Computed values

Compound	Space group	System	Theory	Remark	Surface energy [J/m2]
(100)-oriented ordered Mg0.6Zn0.4O surface	C2/m	8.6 Å slab	TPSS	doubtful: it includes the strain energy of another functional's geometry	2.72